Simulation summary

Calculations on an ordered monolayer of the amine C4H11N (R-NH2 → RNH2*, R = butyl) on clean Mo(110) single-crystal surface (3.58 molecules per nm², 1 per cell) with r2SCAN+rVV10 on rev-vdW-DF2 geometries (remark: this kind of calculation missed its lab check; such changes were mostly too negative) yield a Φ_coated − Φ_uncoated of -2.48 eV.
Calculations on a substrate-free layer, 1.05 nm thick, parallel to the (110) plane of AlRu (Pm-3m, No. 221) (5 atomic layers, with 7.9 H atoms/nm² adsorbed in an ordered layer on the top face) with DFT (r2SCAN) (remark: magnetic here, unlike the bulk, perhaps spuriously; functionals differ widely on its moments) yield a DOS(EF) normalised by the number of atoms in the conductor of 0.806 states/(eV atom).
With ωB97X-D3(BJ), we obtain for gaseous nBuSH⁺ (doublet, cation of: 1-butanethiol) a ZPE of 3.577 eV.
With rev-vdW-DF2, we obtain for NbI3 (P6_3/mcm, No. 193) (remark: has imaginary modes; open d shells are described poorly without a U) a maximum phonon frequency without LO-TO splitting of 202 cm⁻¹, a zero-point energy of 0.018 eV atom⁻¹ and a molar vibrational entropy at 298 K (per mole of formula units) of 194.5 J/(mol K).
With transition-state theory on r2SCAN+rVV10, we obtain for (ethylcyclopentadienyl)(pyrrolyl)ruthenium adsorbed on TiN(111) capped by 1 ML O in the next-layer N positions, with one in three O bearing H (0.93 nm² cell, gas at 10 Pa) (remark: not checked against measurements) a log10 of the equilibrium fractional coverage by the intact molecule at 250 °C, ignoring reactions of -2.2.
Calculations on surface-bound SiF2 on silicon-terminated C54-TiSi2(111) with rev-vdW-DF2 (remark: this method missed its lab check) yield an energy of adsorption (negative = exothermic) of -1.66 eV and a formation energy taking HF(g), SiH4(g) and H2(g) as reference states of -2.76 eV.
Calculations on MoCl5 adsorbed on bare WC(0001), ending in W (0.88 nm² cell) with transition-state theory on r2SCAN+rVV10 (remark: not checked against measurements; a lower, reacted state exists; the adsorbed molecule has a nearly broken bond) yield an Arrhenius desorption activation energy of the intact molecule at 250 °C of 6.37 eV, a log10 of the frequency factor for molecular desorption in s⁻¹ at 250 °C of 18.8, a log10[k_des,mol (s⁻¹)] at 150 °C of -57.1, a log10[k_des,mol (s⁻¹)] at 250 °C of -42.5, a log10[k_des,mol (s⁻¹)] at 350 °C of -32.7 and a log10[k_des,mol (s⁻¹)] at 450 °C of -25.6.
Calculations on the gas-phase ion-pair formation e⁻ + GaCl2(OiPr) → GaCl2⁻ + OiPr⁺ (rearranged) + e⁻ with B2GP-PLYP-D3(BJ)//ωB97X-D3(BJ) (remark: not checked against measurements) yield a thermochemical reaction threshold ΔE(0 K) of 6.40 eV.
With r2SCAN ΔSCF on r2SCAN+rVV10 geometries, we obtain for a Cl atom (bonded to Al, and to Si of the surface) of intact adsorbed AlMe2Cl on pristine β-Si3N4(0001) (coverage 0.67 per nm²) (remark: not checked against measurements; the surface is metastable, as it has a lower form; at best metastable, as a reacted form is lower) a core-level Cl 2p3/2 binding-energy shift (relative to Cl bonded to Al in gaseous AlMe2Cl) of 1.12 eV, an initial-state part of the Cl 2p3/2 shift (relative to Cl bonded to Al in gaseous AlMe2Cl) of 2.72 eV and a final-state (screening) part of the Cl 2p3/2 shift (relative to Cl bonded to Al in gaseous AlMe2Cl) of -1.60 eV.
With DFT (r2SCAN), we obtain for F on O's site in amorphous In-Ga oxide (In:Ga = 2:1) (remark: a learned potential made the glass; not checked against measurements; some of its traps are shallow in r2SCAN, and may ionise in a larger cell) a std. dev. of the charge-state transition level ε(+1/-1) over sites of 0.34 eV.
Calculations on an In atom (with a share of the trapped electrons; neighbours O at 2.15, 2.20, 2.20 and 2.24 Å; nearest metal Zn at 2.83 Å; 1.75 Å from the defect) at an O vacancy (charge 0; the missing O was bonded to 1 In and 2 Zn; nearest metals Zn at 1.4 Å, In at 1.7 Å, Zn at 1.8 Å, In at 3.2 Å and Zn at 3.5 Å) in a-InGaZnO4 cooled at a rate of 270 × 10¹² K/s with DFT (r2SCAN) (remark: not checked against measurements; a learned potential made the glass; the structure isn't a minimum in HSE06; with the core hole its sign may differ) yield a ΔEB(In 1s, initial state) with respect to the pristine-film In average of 0.58 eV and a defect-induced initial-state shift in the In 1s binding energy of the same atom of 0.59 eV.
Calculations on anatase TiO2 with 1 Be for Ti and 2 interstitial H in 16 formula units (lowest arrangement found, stress-free, space group P1, the ideal anatase cell's axes a ≤ b) with DFT (PBEsol) (remark: the same calculation in PBEsol on the r2SCAN+rVV10 structure missed its lab check) yield an electronic dielectric constant along a of 6.50, an ε^∞_bb of 6.55 and an optical dielectric constant along the c axis of 5.88.
Calculations on the reaction Mo(C6H6)2 → Mo(C6H6)* + C6H6 on a-WO3 surface (4.1 OH nm⁻²) representing the native oxide of tungsten (1.46 nm² cell) with rev-vdW-DF2//r2SCAN+rVV10 (remark: r2SCAN+rVV10 missed its lab check on barriers; a lower path may exist; an electron probably moves on adsorption; from a constrained structure, not a true saddle; may be too low, as electrons probably enter the slab's coarsely sampled conduction band; one patch of a glass that a learned potential made; the adsorbed molecule is an ion) yield an energy barrier with respect to the adsorbed state of 1.06 eV.
Calculations on the gas-phase dissociation RuCp(CO)2⁻ → Ru(CO)2⁻ + Cp with ωB97M-V//ωB97X-D3(BJ) (remark: not checked against measurements) yield an energy change on dissociation at 0 K of 4.71 eV.
Calculations on a surface Al atom (bonded to 4 O, and to O of the adsorbate; 2.4 Å below the adsorbate-free surface's top heavy atom) beside reacted CO2 (turned into CHO3 (with OH from the slab, on Al)) on non-crystalline Al2O3 carrying 7.2 OH per nm² of surface (coverage 0.90 per nm²) with r2SCAN+rVV10 (remark: one small patch, and a learned potential made the glass; the surface is metastable, as it has a lower form; other products may be lower) yield a shortest Al-O bond distance of 1.85 Å, an Al-O bond length (max) of 1.93 Å and a substrate–adsorbate bond distance d(Al–O) of 1.89 Å.
With rev-vdW-DF2, we obtain for the reaction 5 Nb(CH3)3Cl2(g) + 3 SiCl4(g) + 37/2 H2(g) → Nb5Si3(s) + 15 CH4(g) + 22 HCl(g) (remark: this method missed its lab check, putting depositions too far uphill) an electronic contribution to the reaction energy of -2.83 eV, a ΔG at 200 °C with each gas at 1 bar of -7.63 eV, a ΔG at 300 °C with each gas at 1 bar of -8.89 eV and a ΔG at 400 °C with each gas at 1 bar of -10.07 eV.
Calculations on V_O with added N near the a-SiO2/a-InGaZnO4 interface (1.2 Å into the amorphous InGaZnO4 from interface 2) with hybrid DFT (HSE06) (remark: one site in one model; an unsure charge correction; not checked against measurements) yield a dissociation energy for release of a free N atom, defect charge q = -1 in both initial and final states of 5.86 eV.
With ωB97X-D3(BJ), we obtain for the transition state of the gas-phase ligand exchange Cu(acac)2 + AlH(CH3)2 → CuH(acac) + Al(acac)(CH3)2 (doublet path, step 1 of 2; acac: acetylacetonate) an absolute frequency of the imaginary mode of 53 cm⁻¹, a Cu–Al distance for the extra bond between the two reactants of 2.74 Å, a Mayer bond order of the additional Cu–Al bond between the two reactants of 0.16, a Hirshfeld fragment charge (first reactant) of 0.26 e and a net spin population on the first reactant fragment of 0.99.
Calculations on gaseous SiCl2(NH3)⁺ (doublet, cation of: amminedichlorosilicon) with ωB97X-D3(BJ) yield a r(Si-Cl) (center to ligand) of 2.000 Å, a silicon–nitrogen distance of 1.910 Å, a ∠Cl–Si–Cl of 116 degrees and a bond angle ∠(Cl–Si–N) of 102 degrees.
With hybrid DFT (HSE06), we obtain for Al on Zr's site in HfZrO4 (Pc) (polar orthorhombic phase, Hf and Zr in alternate (001) planes, charge +1, spin 1, about C1 symmetry, nucleus: O with 2 Zr at 2.00 to 2.25 Å and 1 Hf at 2.13 Å, 2.69 Å from the atom with the most spin) (remark: a lower, rearranged state exists) an isotropic hyperfine interaction with the oxygen-17 nucleus of -4.55 MHz, a ¹⁷O dipolar hyperfine coupling T (A∥ = a_iso + 2T) of -4.13 MHz, a ¹⁷O nuclear quadrupole coupling e²Qq/h of 1.60 MHz, an EFG asymmetry parameter η of 0.49, an integrated spin magnetization in the atom's Voronoi volume of 0.046 electrons and a site-projected net spin of s character (PAW sphere) of 0.001 electrons.
Calculations on interstitial W in 4H-SiC (P63mc) (4H polytype, charge +3, spin 1/2, about Cs symmetry, nucleus: C with 3 Si at 1.87 to 1.97 Å and 1 W at 1.98 Å, 1.98 Å from the atom with the most spin) with hybrid DFT (HSE06) yield an isotropic ¹³C hyperfine coupling constant of -1.04 MHz, a ¹³C anisotropic hyperfine parameter b (A∥ = a + 2b) of 13.3 MHz, an integrated spin magnetization in the atom's Voronoi volume of 0.117 electrons, a site-projected net spin of s character (PAW sphere) of 0.002 electrons and an atomic p spin population ρp (PAW sphere) of 0.055 electrons.
With hybrid DFT (HSE06), we obtain for Ca on Sn's site in rutile SnO2 (P42/mnm) (with the pure elements as reservoirs) (remark: not checked against measurements) a defect formation energy at mid-gap of 1.78 eV, a stable charge state q at midgap EF of -2 e, an E_f(q = +1, EF = E_VBM) of 2.08 eV, an E_f(q = 0, EF = E_VBM) of 2.69 eV, an E_f(q = -1, EF = E_VBM) of 3.55 eV and an E_f(q = -2, EF = E_VBM) of 4.64 eV.
With r2SCAN+rVV10, we obtain for polar orthorhombic (Pca21) Hf0.5Zr0.5O2 with Zn on 3.12% of the cation sites and compensating vacancies on 1.56% of the O sites (stress-free, one quasi-random Zr16Hf15ZnO63 cell, uniform polarization reversal with the polar and spacer layers swapping roles) (remark: not checked against measurements) a reaction energy of polarization switching, E_final − E_initial, without dopant rearrangement of 17.2 meV per formula unit and a Ps along c (ΔP/2) of 50.4 μC cm⁻².
With r2SCAN+rVV10, we obtain for iron-doped Hf0.5Zr0.5O2 in the polar Pca2_1 phase, Fe on 18.8% of cation sites with compensating V_O on 4.69% of O sites (stress-free, one quasi-random Hf13Zr13Fe6O61 cell, uniform polarization reversal with the polar and spacer layers swapping roles) (remark: includes an atom's hop to another site; an electronic state is unsure) an average anion displacement relative to the cations of 0.454 Å and a path-averaged Z* per anion of -1.98 e.